First-principles data

PBEsol gives Ca2Cd3Se4Te (space group Cm, #8) (uniaxial [100] strain of +2.25%) an E_strained − E_unstrained of 2.795 meV atom⁻¹ and a uniaxial normal stress (compression negative) of 1.585 GPa. HSE06 predicts that InGa5B2Sb8 (space group R3m, #160) ([11-20] axis strained by -3%, remaining dimensions unchanged) has an E_strained − E_unstrained of 7.988 meV atom⁻¹ and a uniaxial normal stress (compression negative) of -3.351 GPa. PBEsol gives CaGe4O9 (space group C2) (+1% biaxial strain in the (010) plane, other dimensions held) an E_strained − E_unstrained of 2.213 meV atom⁻¹ and an average in-plane normal stress (+ tensile, − compressive) of 2.868 GPa. PBEsol gives YScIn2N4 (space group Pmm2, #25) (uniaxial [001] strain of -1%) an E_strained − E_unstrained of 1.138 meV atom⁻¹ and a uniaxial normal stress (compression negative) of -2.852 GPa. PET-OMat-S (machine-learned potential) predicts that Ag4TeS7 (space group P1) (+1.2% biaxial strain in the (001) plane) has an E_strained − E_unstrained of 0.907 meV atom⁻¹ and an average in-plane normal stress (+ tensile, − compressive) of 0.536 GPa. SevenNet-l3i5 (machine-learned potential) gives BaPdGe3 (space group I4mm, #107) (uniaxial [110] strain of -1%) an E_strained − E_unstrained of 0.291 meV atom⁻¹ and a uniaxial normal stress (compression negative) of -0.421 GPa. MACE-MPA-0 (machine-learned potential) gives HgZn3Se2Te2 (space group R3m) (-1% uniaxial strain along [1-100]) an E_strained − E_unstrained of 0.431 meV atom⁻¹ and a uniaxial normal stress (compression negative) of -0.482 GPa. HISS predicts that Zn2Hg4Se5Te (space group P3m1, #156) (+1% biaxial strain parallel to (10-10)) has an E_strained − E_unstrained of 1.733 meV atom⁻¹ and an average in-plane normal stress (+ tensile, − compressive) of 0.955 GPa.